formula & symmetry & case & functional & result & experimental value \\
\hline
CaCoNiSi2 & P42/mmc & - & DFT (LDA) & average DOS within approximately ±0.4 eV of the Fermi level 0.658 states/eV per atom & - \\
Ag4In3SbO4S4 & I4mm & - & DFT-HSE06 & average DOS within approximately ±0.4 eV of the Fermi level 0.161 states/eV per atom & - \\
C4N5Se3 & P-1 & - & optPBE-vdW & average DOS within approximately ±0.4 eV of the Fermi level 0.200 states/eV per atom & - \\
Sr2Fe2O5 & Pbcm & +0.8% uniaxial strain along [010] & DFT-r2SCAN & average DOS within approximately ±0.4 eV of the Fermi level 0.173 states/eV per atom; spin polarisation near the Fermi level -65.66 %; maximum site-projected spin moment 3.806 Bohr magnetons; E_strain 0.385 meV/atom; σ_uniaxial (tensile > 0) 0.621 GPa & unstrained Sr2Fe2O5 (Pnma): ordered moment 4.5 μB (for Fe, 77 K) \\